With r²SCAN, we obtain for Pd2Ag2Zn (space group I4/mmm) a bulk modulus K of 134 GPa.
Calculations on KNaPtTe2 (space group Cmc2_1) with r²SCAN+rVV10, harmonic yield a minimum r2SCAN phonon frequency at cell-doubling zone-boundary points (negative if imaginary) of -15 cm⁻¹, a r2SCAN frequency of the highest-lying Γ phonon before the LO-TO correction of 190 cm⁻¹, a lowest zone-centre optical mode frequency calculated with r2SCAN (negative if imaginary) of -20 cm⁻¹, a max. phonon freq. (r2SCAN) of 198 cm⁻¹ and a r2SCAN imaginary soft-mode frequency (most negative value, 0 if none) of -20 cm⁻¹.